{"formula": "AgAlTe2", "sg": "I-42d", "xc": "r2SCAN", "fixed-lattice dE_VBM/dT at room temperature [meV/K]": 0.01, "shift of the valence band top due to zero-point vibrations in a fixed cell [meV]": 17, "electron–phonon renormalisation of the valence band maximum at room temperature with fixed lattice parameters [meV]": 13}
{"formula": "monoclinic Sn2Zn2Sb3As", "sg": "C2", "xc": "r2SCAN+rVV10", "average self-force constant of Zn [N/m]": 94, "average self-force constant of Sn [N/m]": 145, "average self-force constant of Sb [N/m]": 136, "average self-force constant of As [N/m]": 144}
{"formula": "orthorhombic AgLaBaTe3", "sg": "Cmcm", "xc": "r2SCAN+rVV10", "high-frequency edge of the phonon DOS [cm⁻¹]": 163, "frequency of the highest longitudinal optical (LO) mode at the Γ point [cm⁻¹]": 163}
{"formula": "BaCaFe4O7", "sg": "Cc", "xc": "r2SCAN+U", "high-frequency edge of the phonon DOS [cm⁻¹]": 680, "frequency of the highest longitudinal optical (LO) mode at the Γ point [cm⁻¹]": 678, "DOS-weighted average phonon frequency ωav [cm⁻¹]": 305, "equivalent Debye temperature for the first phonon frequency moment [K]": 586, "widest gap in the phonon density of states [cm⁻¹]": 10, "phonon zero-point energy EZP [meV per atom]": 56.8}